DFT results

HfSiO4 (space group I4_1/amd), B_{i} diffusion, path: the lowest for long-range travel along one line, charge +3 | HSE06 (remark: not checked against measurements) | lowest principal value of the saddle's elastic dipole less the ground state's orientation average (positive if it expands the crystal): -6.5 eV | middle principal value of the saddle's elastic dipole less the ground state's orientation average (positive if it expands the crystal): 5.1 eV | highest principal value of the saddle's elastic dipole less the ground state's orientation average (positive if it expands the crystal): 8.1 eV
β-Si3N4 (space group P6_3/m), Au_{i} diffusion, path: the lowest for long-range travel along one line, charge +1 | PBEsol (remark: not checked against measurements) | lowest principal value of the saddle's elastic dipole less the ground state's orientation average (positive if it expands the crystal): -1.0 eV | middle principal value of the saddle's elastic dipole less the ground state's orientation average (positive if it expands the crystal): 0.6 eV | highest principal value of the saddle's elastic dipole less the ground state's orientation average (positive if it expands the crystal): 0.6 eV
zinc-blende Si0.5Ge0.5, Ar_{i} diffusion, an ordered alloy, path: the lowest for long-range travel, charge 0 | PBEsol (remark: not checked against measurements) | lowest principal value of the saddle's elastic dipole less the ground state's orientation average (positive if it expands the crystal): -12.5 eV | middle principal value of the saddle's elastic dipole less the ground state's orientation average (positive if it expands the crystal): 7.3 eV | highest principal value of the saddle's elastic dipole less the ground state's orientation average (positive if it expands the crystal): 7.3 eV
wurtzite GaN, K_{i} diffusion, path: the lowest for long-range travel within one plane, charge +1 | PBEsol (remark: not checked against measurements) | lowest principal value of the saddle's elastic dipole less the ground state's orientation average (positive if it expands the crystal): -7.1 eV | middle principal value of the saddle's elastic dipole less the ground state's orientation average (positive if it expands the crystal): 2.7 eV | highest principal value of the saddle's elastic dipole less the ground state's orientation average (positive if it expands the crystal): 4.0 eV
wurtzite AlN (space group P6_3mc), Va_{N}-mediated C_{N} diffusion, path: the lowest for long-range travel within one plane, charge 0 | r²SCAN (remark: a rival form or path lies close; not checked against measurements) | lowest principal value of the saddle's elastic dipole less the ground state's orientation average (positive if it expands the crystal): -0.8 eV | middle principal value of the saddle's elastic dipole less the ground state's orientation average (positive if it expands the crystal): 1.6 eV | highest principal value of the saddle's elastic dipole less the ground state's orientation average (positive if it expands the crystal): 18.0 eV
tetragonal rutile SnO2, H_{i} diffusion, path: the lowest for long-range travel along one line, charge +1 | PBEsol (remark: not checked against measurements) | lowest principal value of the saddle's elastic dipole less the ground state's orientation average (positive if it expands the crystal): -3.8 eV | middle principal value of the saddle's elastic dipole less the ground state's orientation average (positive if it expands the crystal): -0.8 eV | highest principal value of the saddle's elastic dipole less the ground state's orientation average (positive if it expands the crystal): 2.6 eV
MgO (space group Fm-3m), As_{i} diffusion, path: the lowest for long-range travel, charge -1 | HSE06 (remark: not checked against measurements) | lowest principal value of the saddle's elastic dipole less the ground state's orientation average (positive if it expands the crystal): -2.7 eV | middle principal value of the saddle's elastic dipole less the ground state's orientation average (positive if it expands the crystal): -1.1 eV | highest principal value of the saddle's elastic dipole less the ground state's orientation average (positive if it expands the crystal): 15.3 eV
hcp Co (space group P63/mmc), B migration by the interstitial mechanism, path: the lowest for long-range travel within one plane | RPBE (remark: this method missed its lab check) | lowest principal value of the saddle's elastic dipole less the ground state's orientation average (positive if it expands the crystal): -4.1 eV | middle principal value of the saddle's elastic dipole less the ground state's orientation average (positive if it expands the crystal): 0.1 eV | highest principal value of the saddle's elastic dipole less the ground state's orientation average (positive if it expands the crystal): 9.4 eV
HfO2 (space group Pca2_1), B_{i} diffusion, path: the lowest for long-range travel along one line, charge -1 | PBEsol (remark: a rival form or path lies close; not checked against measurements) | lowest principal value of the saddle's elastic dipole less the ground state's orientation average (positive if it expands the crystal): -4.4 eV | middle principal value of the saddle's elastic dipole less the ground state's orientation average (positive if it expands the crystal): 3.5 eV | highest principal value of the saddle's elastic dipole less the ground state's orientation average (positive if it expands the crystal): 16.0 eV
3C-SiC (space group F-43m), Ti migration by the interstitial mechanism, path: the lowest for long-range travel, charge +4 | PBEsol (remark: not checked against measurements) | lowest principal value of the saddle's elastic dipole less the ground state's orientation average (positive if it expands the crystal): -15.7 eV | middle principal value of the saddle's elastic dipole less the ground state's orientation average (positive if it expands the crystal): 8.9 eV | highest principal value of the saddle's elastic dipole less the ground state's orientation average (positive if it expands the crystal): 8.9 eV
beta-Ga2O3 (space group C2/m), B migration by the vacancy mechanism, path: the lowest for long-range travel along one line, on Ga's site, paired with a vacancy of Ga, charge -3 | HSE06 (remark: a rival form or path lies close; not checked against measurements) | lowest principal value of the saddle's elastic dipole less the ground state's orientation average (positive if it expands the crystal): -6.9 eV | middle principal value of the saddle's elastic dipole less the ground state's orientation average (positive if it expands the crystal): 0.9 eV | highest principal value of the saddle's elastic dipole less the ground state's orientation average (positive if it expands the crystal): 2.2 eV
fcc Rh, Va_{Rh}-mediated Mn_{Rh} diffusion, path: the lowest for long-range travel | r²SCAN (remark: a rival form or path lies close; the same calculation in PBEsol missed its lab check) | lowest principal value of the saddle's elastic dipole less the ground state's orientation average (positive if it expands the crystal): -0.9 eV | middle principal value of the saddle's elastic dipole less the ground state's orientation average (positive if it expands the crystal): 0.8 eV | highest principal value of the saddle's elastic dipole less the ground state's orientation average (positive if it expands the crystal): 11.1 eV
sapphire (Al2O3), F_{i} diffusion, path: the lowest for long-range travel, charge -1 | HSE06 (remark: not checked against measurements) | lowest principal value of the saddle's elastic dipole less the ground state's orientation average (positive if it expands the crystal): -3.8 eV | middle principal value of the saddle's elastic dipole less the ground state's orientation average (positive if it expands the crystal): 2.5 eV | highest principal value of the saddle's elastic dipole less the ground state's orientation average (positive if it expands the crystal): 16.2 eV
ordered Hf0.5Zr0.5O2 (space group Pc), Au_{i} diffusion, an ordered alloy, path: the lowest for long-range travel along one line, charge +3 | PBEsol (remark: depends on the cell's size; a rival form or path lies close; not checked against measurements) | lowest principal value of the saddle's elastic dipole less the ground state's orientation average (positive if it expands the crystal): -17.9 eV | middle principal value of the saddle's elastic dipole less the ground state's orientation average (positive if it expands the crystal): -5.2 eV | highest principal value of the saddle's elastic dipole less the ground state's orientation average (positive if it expands the crystal): 10.1 eV
baddeleyite (ZrO2), Ti_{i} diffusion, path: the lowest for long-range travel along one line, charge +2 | HSE06 (remark: a change of spin could lower the barrier; not checked against measurements) | lowest principal value of the saddle's elastic dipole less the ground state's orientation average (positive if it expands the crystal): -3.0 eV | middle principal value of the saddle's elastic dipole less the ground state's orientation average (positive if it expands the crystal): 13.8 eV | highest principal value of the saddle's elastic dipole less the ground state's orientation average (positive if it expands the crystal): 25.7 eV
zircon-type ZrSiO4, F_{i} diffusion, path: the lowest for long-range travel along one line, charge -1 | r²SCAN (remark: a rival form or path lies close; not checked against measurements) | lowest principal value of the saddle's elastic dipole less the ground state's orientation average (positive if it expands the crystal): -4.2 eV | middle principal value of the saddle's elastic dipole less the ground state's orientation average (positive if it expands the crystal): 0.8 eV | highest principal value of the saddle's elastic dipole less the ground state's orientation average (positive if it expands the crystal): 3.9 eV
diamond cubic Si, Mg_{i} diffusion, path: the lowest for long-range travel, charge +2 | PBEsol (remark: the same calculation in r2SCAN missed its lab check) | lowest principal value of the saddle's elastic dipole less the ground state's orientation average (positive if it expands the crystal): -2.1 eV | middle principal value of the saddle's elastic dipole less the ground state's orientation average (positive if it expands the crystal): 4.8 eV | highest principal value of the saddle's elastic dipole less the ground state's orientation average (positive if it expands the crystal): 4.8 eV
cubic In2O3, Va_{O}-mediated F_{O} diffusion, path: the lowest for long-range travel, charge +3 | PBEsol (remark: the pair may not be bound; a rival form or path lies close; not checked against measurements) | lowest principal value of the saddle's elastic dipole less the ground state's orientation average (positive if it expands the crystal): -1.7 eV | middle principal value of the saddle's elastic dipole less the ground state's orientation average (positive if it expands the crystal): 4.6 eV | highest principal value of the saddle's elastic dipole less the ground state's orientation average (positive if it expands the crystal): 5.8 eV
body-centered cubic W, Va_{W}-mediated Cu_{W} diffusion, path: the lowest for long-range travel | RPBE (remark: the same calculation in PBEsol missed its lab check) | lowest principal value of the saddle's elastic dipole less the ground state's orientation average (positive if it expands the crystal): -4.4 eV | middle principal value of the saddle's elastic dipole less the ground state's orientation average (positive if it expands the crystal): 2.5 eV | highest principal value of the saddle's elastic dipole less the ground state's orientation average (positive if it expands the crystal): 2.9 eV
Cu (space group Fm-3m), In migration by the vacancy mechanism, path: the lowest for long-range travel, on Cu's site, paired with a vacancy of Cu | RPBE (remark: the same calculation in PBEsol missed its lab check) | lowest principal value of the saddle's elastic dipole less the ground state's orientation average (positive if it expands the crystal): -1.0 eV | middle principal value of the saddle's elastic dipole less the ground state's orientation average (positive if it expands the crystal): 0.5 eV | highest principal value of the saddle's elastic dipole less the ground state's orientation average (positive if it expands the crystal): 5.3 eV
anatase TiO2 (space group I4_1/amd), Al_{i} diffusion, path: the lowest for long-range travel, charge +3 | r²SCAN (remark: not checked against measurements) | lowest principal value of the saddle's elastic dipole less the ground state's orientation average (positive if it expands the crystal): -4.0 eV | middle principal value of the saddle's elastic dipole less the ground state's orientation average (positive if it expands the crystal): -1.4 eV | highest principal value of the saddle's elastic dipole less the ground state's orientation average (positive if it expands the crystal): 4.7 eV
Ag (space group Fm-3m), Zr migration by the vacancy mechanism, path: the lowest for long-range travel, on Ag's site, paired with a vacancy of Ag | RPBE (remark: a rival form or path lies close; the same calculation in PBEsol missed its lab check) | lowest principal value of the saddle's elastic dipole less the ground state's orientation average (positive if it expands the crystal): -3.3 eV | middle principal value of the saddle's elastic dipole less the ground state's orientation average (positive if it expands the crystal): -0.3 eV | highest principal value of the saddle's elastic dipole less the ground state's orientation average (positive if it expands the crystal): 3.4 eV
InGaZnO4 (space group P2/m), Fe migration by the interstitial mechanism, with its cations ordered, path: the lowest for long-range travel along one line, charge +3 | r²SCAN (remark: the supercell may bias an open shell's anisotropy; not checked against measurements) | lowest principal value of the saddle's elastic dipole less the ground state's orientation average (positive if it expands the crystal): -4.3 eV | middle principal value of the saddle's elastic dipole less the ground state's orientation average (positive if it expands the crystal): 0.2 eV | highest principal value of the saddle's elastic dipole less the ground state's orientation average (positive if it expands the crystal): 5.9 eV
c-BAs, O_{i} diffusion, path: the lowest for long-range travel, charge 0 | HSE06 (remark: not checked against measurements) | lowest principal value of the saddle's elastic dipole less the ground state's orientation average (positive if it expands the crystal): -18.3 eV | middle principal value of the saddle's elastic dipole less the ground state's orientation average (positive if it expands the crystal): -0.9 eV | highest principal value of the saddle's elastic dipole less the ground state's orientation average (positive if it expands the crystal): 13.3 eV
fcc Al, Va_{Al}-mediated Ru_{Al} diffusion, path: the lowest for long-range travel | r²SCAN (remark: a rival form or path lies close; the same calculation in PBEsol missed its lab check) | lowest principal value of the saddle's elastic dipole less the ground state's orientation average (positive if it expands the crystal): 1.7 eV | middle principal value of the saddle's elastic dipole less the ground state's orientation average (positive if it expands the crystal): 4.5 eV | highest principal value of the saddle's elastic dipole less the ground state's orientation average (positive if it expands the crystal): 7.3 eV
Ta (space group Im-3m), N migration by the interstitial mechanism, path: the lowest for long-range travel | RPBE (remark: the same calculation in PBEsol missed its lab check) | lowest principal value of the saddle's elastic dipole less the ground state's orientation average (positive if it expands the crystal): 0.9 eV | middle principal value of the saddle's elastic dipole less the ground state's orientation average (positive if it expands the crystal): 4.5 eV | highest principal value of the saddle's elastic dipole less the ground state's orientation average (positive if it expands the crystal): 4.5 eV
α-quartz SiO2 (space group P3221), As migration by the interstitial mechanism, path: the lowest for long-range travel along one line, charge -1 | HSE06 (remark: a rival form or path lies close; depends on the cell's size; not checked against measurements) | lowest principal value of the saddle's elastic dipole less the ground state's orientation average (positive if it expands the crystal): -7.5 eV | middle principal value of the saddle's elastic dipole less the ground state's orientation average (positive if it expands the crystal): -2.6 eV | highest principal value of the saddle's elastic dipole less the ground state's orientation average (positive if it expands the crystal): 10.4 eV
fluorite-type CoSi2 (space group Fm-3m), Va_{Co}-mediated Re_{Co} diffusion, path: the lowest for long-range travel | r²SCAN (remark: not checked against measurements) | lowest principal value of the saddle's elastic dipole less the ground state's orientation average (positive if it expands the crystal): -0.4 eV | middle principal value of the saddle's elastic dipole less the ground state's orientation average (positive if it expands the crystal): 4.4 eV | highest principal value of the saddle's elastic dipole less the ground state's orientation average (positive if it expands the crystal): 11.0 eV
CuAu-I ordered In0.5Ga0.5As, Ni_{i} diffusion, an ordered alloy, path: the lowest for long-range travel, charge 0 | HSE06 (remark: a rival form or path lies close; not checked against measurements) | lowest principal value of the saddle's elastic dipole less the ground state's orientation average (positive if it expands the crystal): -1.1 eV | middle principal value of the saddle's elastic dipole less the ground state's orientation average (positive if it expands the crystal): -0.7 eV | highest principal value of the saddle's elastic dipole less the ground state's orientation average (positive if it expands the crystal): 0.5 eV
C54 TiSi2 (space group Fddd), Va_{Ti}-mediated Ru_{Ti} diffusion, path: the lowest for long-range travel along one line | r²SCAN (remark: a rival form or path lies close; not checked against measurements) | lowest principal value of the saddle's elastic dipole less the ground state's orientation average (positive if it expands the crystal): -1.2 eV | middle principal value of the saddle's elastic dipole less the ground state's orientation average (positive if it expands the crystal): 10.0 eV | highest principal value of the saddle's elastic dipole less the ground state's orientation average (positive if it expands the crystal): 18.0 eV
cubic diamond (C), Va_{C}-mediated B_{C} diffusion, path: the lowest for long-range travel, charge -1 | PBEsol (remark: the same calculation in r2SCAN missed its lab check) | lowest principal value of the saddle's elastic dipole less the ground state's orientation average (positive if it expands the crystal): -25.9 eV | middle principal value of the saddle's elastic dipole less the ground state's orientation average (positive if it expands the crystal): 8.2 eV | highest principal value of the saddle's elastic dipole less the ground state's orientation average (positive if it expands the crystal): 12.2 eV
cubic ZrN, B_{i} diffusion, path: the lowest for long-range travel | r²SCAN (remark: a rival form or path lies close; not checked against measurements) | lowest principal value of the saddle's elastic dipole less the ground state's orientation average (positive if it expands the crystal): -10.6 eV | middle principal value of the saddle's elastic dipole less the ground state's orientation average (positive if it expands the crystal): -1.3 eV | highest principal value of the saddle's elastic dipole less the ground state's orientation average (positive if it expands the crystal): 9.9 eV